Computed values

We ran r²SCAN on olivine-type Cd2GeO4 and found that its energy required to separate the solid into free neutral atoms is 4.05 eV per atom. When gamma'-MoC (space group P63/mmc) is calculated with r²SCAN, the energy required to separate the solid into free neutral atoms is 6.55 eV per atom. We ran r²SCAN on tetragonal TiRh (space group P4/mmm) and found that its energy required to separate the solid into free neutral atoms is 5.85 eV per atom. When tetragonal ZnMn2O4 (space group I41/amd) is calculated with r2SCAN+rVV10, the energy required to separate the solid into free neutral atoms is 4.90 eV per atom. We ran r2SCAN+rVV10 on EuSe2 (space group I4/mcm) and found that its energy required to separate the solid into free neutral atoms is 4.19 eV per atom. Experimentally, Sb2S3 (Pnma) has a cohesive energy of 3.12 eV per atom (heats of formation). When stibnite Sb2S3 (space group Pnma) is calculated with r2SCAN+rVV10, the energy required to separate the solid into free neutral atoms is 3.28 eV per atom. When InN (P63mc) is measured, the cohesive energy is 175.2 kcal/mol. We ran RPA on wurtzite InN (space group P63mc) (on the r2SCAN structure) and found that its energy required to separate the solid into free neutral atoms is 3.66 eV per atom. We ran r²SCAN on tetragonal TlS (space group I4/mcm) and found that its energy required to separate the solid into free neutral atoms is 2.84 eV per atom. We ran r²SCAN on KFeO2 (space group Pbca) and found that its energy required to separate the solid into free neutral atoms is 4.60 eV per atom. When mullite-type BiMn2O5 is calculated with r²SCAN, the energy required to separate the solid into free neutral atoms is 4.72 eV per atom. When Mg2Cu (space group Fddd) (on the r2SCAN structure) is calculated with RPA, the energy required to separate the solid into free neutral atoms is 2.10 eV per atom. Experiment gives Rb2O (Fm-3m) a cohesive energy of 2.58 eV per atom (heats of formation). We ran diffusion Monte Carlo on antifluorite Rb2O (space group Fm-3m) (on the r2SCAN+rVV10 structure) and found that its energy required to separate the solid into free neutral atoms is 2.54 eV per atom. We ran r2SCAN+rVV10 on orthorhombic K3Cu3Th2S7 (space group Cmcm) and found that its energy required to separate the solid into free neutral atoms is 4.83 eV per atom. We ran r2SCAN+rVV10 on Ni2Si (space group Pnma) and found that its energy required to separate the solid into free neutral atoms is 5.42 eV per atom. We ran r²SCAN on A15 Nb3Al and found that its energy required to separate the solid into free neutral atoms is 5.93 eV per atom. Experiment gives W (Im-3m) a cohesive energy of 8.8 eV per atom (heat of atomization). We ran r²SCAN on W and found that its energy required to separate the solid into free neutral atoms is 7.98 eV per atom.